Computed values

formula  space group  functional  remark  compression modulus [GPa]  observed
tetragonal In₂PdZn₃Zr₂  No. 115  DFT-PBEsol  -  113  -
LuZnGa2  P4/mmm  hybrid DFT (HSE06)  -  76  -
trigonal silver aluminum sulfide  No. 156  DFT-PBEsol  -  88  -
tetragonal CdLiRbSe₂  No. 119  DFT-PBEsol  -  24  -
cubic MgSiZn  No. 216  hybrid DFT (HSE06)  -  69  -
orthorhombic AsFe₄P  No. 74  PET-OMat-S (machine-learned potential)  not the ground state  155  -
CsRhF6  R-3  SevenNet-0 (machine-learned potential)  -  12  -
tetragonal AuCuGa₄La₆  No. 139  hybrid DFT (HSE06)  -  55  -
Pb2ZrTiO6  Cm  MACE-MPA-0 (machine-learned potential)  -  96  PbZr0.5Ti0.5O3 (alloy): bulk modulus 76 GPa (ceramic, sample possibly porous)
In2Ga3Sb5  I-4m2  DFT-PBEsol  -  47  -
trigonal As₆Ba₃N₈O₆  No. 147  DFT-PBEsol  -  70  -
rhombohedral BaInRhSn  No. 160  PET-OMat-S (machine-learned potential)  -  51  -
TaRuNi4  F-43m  DFT (r2SCAN)  doubtful  254  -
monoclinic Au₄BaSb₄Sr₃  No. 12  PET-OMat-S (machine-learned potential)  -  46  -
trigonal LiTe₂Y  No. 164  PET-OMat-S (machine-learned potential)  -  30  -
tetragonal Al₃AsP₂  No. 119  hybrid DFT (HSE06)  -  86  -
triclinic PtS₄Se₂Te₂Ti₃  No. 1  r2SCAN+D3(BJ)  -  34  -
tetragonal BaGa₂GeMn  No. 123  N12  -  85  -
hexagonal CuGe₂La₂Pt  No. 187  hybrid DFT (HSE06)  -  89  -
tetragonal Hg₂MgN₄W  No. 121  DFT-PBEsol  -  124  -
monoclinic Ge₇Pb₂Si  No. 8  MACE-MPA-0 (machine-learned potential)  -  51  -
cubic AlCuNbNi  No. 216  PET-OMAD-S (machine-learned potential)  -  161  -
orthorhombic As₂Mg₃PRbZn  No. 25  DFT-PBEsol  -  31  -
trigonal C₄NbSiTi₂  No. 156  DFT-PBEsol  -  186  -